Task: estimate the DFT-r2SCAN result for orthorhombic MgAuIn in Pnma.
Answer: net magnetic moment 0.00 μB/atom

Task: estimate the DFT-r2SCAN result for B2CN in P-4m2.
Answer: net magnetic moment 0.00 μB/atom

Q: What does r²SCAN+rVV10 give for Li4SrAs2 in R-3m?
A: The net magnetic moment is 0.00 μB/atom.

Q: What does DFT-r2SCAN give for orthorhombic SrSeO₃ in Pnma?
A: The net magnetic moment is 0.00 μB/atom.

Task: estimate the DFT-r2SCAN result for monoclinic Hg₃Zn₂(CN)₄Cl₂ in Cm.
Answer: net magnetic moment 0.00 μB/atom

Q: What does DFT-r2SCAN give for trigonal Li₂PtN in P3̄m1?
A: The net magnetic moment is 0.00 μB/atom.

Q: What does r²SCAN+rVV10 give for monoclinic La₂AsO₄(N₃) in C2/m?
A: The net magnetic moment is 0.00 μB/atom.

Task: estimate the DFT-r2SCAN result for SrCa(TeO3)2 in P1.
Answer: net magnetic moment 0.00 μB/atom